Calculations on the (211) surface of PdFe2 [Fd-3m, no. 227] with r²SCAN yield a surface energy of 2.07 J m⁻².
In the lab, Fe5Si3 (D8_8 (Mn5Si3 type), P63/mcm) shows a saturation moment per atom of 0.606 μB (0 K). With revTPSS, we obtain for Fe5Si3 [Cmmm] a net magnetic moment μ of 0.50 μB/atom.
With r²SCAN, we obtain for Ga3GeCN3 [Pmn2_1, no. 31] (temperature: 300) a largest principal value of the r2SCAN BTE lattice thermal conductivity tensor at 300 K of 131.29 W/(m K), an isotope-pure κph at T = 300 K, averaged over directions (BTE, r2SCAN) of 147.86 W/(m K), a 4-phonon to total scattering rate ratio for heat-carrying modes (phonon BTE, r2SCAN, 300 K) of 3.4 %, a Λ50 at 300 K (phonon BTE, r2SCAN) of 450.2 nm, a lattice thermal conductivity κa at 300 K from r2SCAN BTE calculations of 125.54 W/(m K) and a κph(300 K) parallel to b from the Peierls–Boltzmann equation at the r²SCAN level of 119.70 W/(m K).
Calculations on IrSiS [P2_1/c, no. 14] (temperature: 300) with Boltzmann equation in r²SCAN+rVV10 yield a direction-averaged lattice thermal conductivity κL at 300 K from dispersion-corrected r2SCAN of 33.6 W/(m K), a smallest principal value of the lattice thermal conductivity tensor at 300 K from the Boltzmann transport equation with r²SCAN of 29.75 W/(m K), a max-to-min anisotropy ratio of the phonon thermal conductivity at 300 K from r²SCAN BTE calculations of 1.24, a r2SCAN BTE mode-averaged phonon linewidth normalized by frequency at 300 K of 0.40 % and a ratio of coherence conductivity κc to total lattice thermal conductivity κL at 300 K (BTE with the r2SCAN functional) of 0.00 %.
Calculations on TiNBr [P4/nmm, no. 129] with r²SCAN yield a heat of formation of -1.57 eV per atom.
With r²SCAN+DMFT at 600 K with a fixed double counting, we obtain for Bi3Cu3MnMg2 [Imm2, no. 44] (double counting: fixed, bands: r2scan, kelvin: 600) a sensitivity of the electrical resistivity to a factor-of-ten decrease in the assumed scattering rate of 19 %, a thermoelectric power factor S²σ of the paramagnetic phase at 600 K from DMFT of 8.9 μW/(cm K²) and an electronic contribution to the thermal conductivity of the paramagnetic phase at 600 K (DMFT) of 8.1 W/(m K).
With r²SCAN, we obtain for Co2KAs2 [I4/mmm, no. 139] a r2SCAN electron-phonon resistivity at 300 K in the lowest-resistivity direction of 16.61 uOhm cm, a ρ_max/ρ_min over crystal directions in r2SCAN of 7.20, a r2SCAN electron-phonon resistivity at 77 K in the Ziman approximation of 3.54 uOhm cm, a phonon-limited temperature coefficient of resistivity α (r2SCAN, 300 K) of 0.366 % per K, a Drude scattering time τ at 300 K of 21.1 fs and a plasma energy ħω_p (r2SCAN) of 3.16 eV.
With HSE, we obtain for NbTaZnO6 [Pbcn, no. 60] a total (electronic + ionic) dielectric constant of 46.2.
With r²SCAN, we obtain for Ti2AgGdO6 [Pmn2_1, no. 31] a bulk modulus of 167 GPa.
With r²SCAN, we obtain for YTb4N3 [R-3m, no. 166] an energy relative to the most stable decomposition products of 32 meV/atom and a density of states at the Fermi energy of 0.22 per eV per atom.
With HSE, we obtain for Zn2CaAs2 [P-3m1, no. 164] a computed direct gap Eg^dir of 1.28 eV.
Calculations on TaCuRb2Te4 [Fddd, no. 70] with r²SCAN+rVV10 yield a heat of formation of -0.74 eV per atom.